Calculated properties

r²SCAN gives HfV₃B₄ (space group Pmm2, No. 25) an average interband ε₂ between 800 and 2500 nm of 37.
r²SCAN predicts that Ir₂GaAl (space group P4/mmm, No. 123) has a volume of 13.6 Å^3/atom.
r2SCAN+rVV10 gives C7H5F2NO (space group P21) a stiffness matrix element C44 of 7.7 GPa, a stiffness matrix element C55 of 6.1 GPa, a stiffness matrix element C66 of 9.0 GPa, a stiffness matrix element C15 of 1.6 GPa, a stiffness matrix element C25 of 1.5 GPa and a stiffness matrix element C35 of 1.9 GPa.
r²SCAN predicts that LaNiCuP₂ (space group I4̄m2, No. 119) has a CIELAB lightness L* of 70, a color coordinate a* of 4, a colour coordinate b* of -1 and a C* of 4.
r²SCAN gives CaY₂Au₃ (space group P4/mmm, No. 123) an interband part of Im ε(ω) at a photon energy of 3 eV of 7.0 and an interband part of Im ε(ω) at a photon energy of 5 eV of 6.2.
r²SCAN predicts that Ni₅Pt (space group P6̄2m, No. 189) has an interband part of Im ε(ω) at a photon energy of 3 eV of 11 and an interband part of Im ε(ω) at a photon energy of 5 eV of 5.7.
r²SCAN gives MnAuZn₂ (space group I4̄m2, No. 119) a μ_0M of 0.78 T and a P(E_F) of -27 %.
r²SCAN predicts that Ba₂MgAg₃Al₄ (space group P4̄m2, No. 115) has an interband part of Im ε(ω) at a photon energy of 0.5 eV of 59, an interband part of Im ε(ω) at a photon energy of 0.75 eV of 40, an interband part of Im ε(ω) at a photon energy of 1 eV of 29, an interband part of Im ε(ω) at a photon energy of 1.25 eV of 25, an interband part of Im ε(ω) at a photon energy of 1.5 eV of 21 and an interband part of Im ε(ω) at a photon energy of 2 eV of 12.
r²SCAN gives AgCu₅F₁₂ (space group P1̄, No. 2) an E_above_hull of 8 meV/atom, a crystal binding energy relative to isolated atoms of 3.57 eV per atom and a ρ of 5.01 g/cc.
r2SCAN+rVV10 predicts that KAuPuS3 (space group Cmcm) has an E_above_hull of 5 meV/atom, a crystal binding energy relative to isolated atoms of 4.30 eV per atom, a ρ of 6.54 g/cc and a ΔE_f with SOC of -1.362 eV per atom.
r²SCAN predicts that BaPt₂Sn₂ (space group P4/nmm, No. 129) has a mean Bader charge on barium atoms of 1.31 e, a mean Bader charge on platinum atoms of -1.18 e and a mean Bader charge on tin atoms of 0.53 e.
HSE predicts that K₂MgB₄N₄H₂₀ (space group I4₁/a, No. 88) has a calculated direct band gap of 6.40 eV and a calculated band-gap energy (incl. SOC) of 6.32 eV.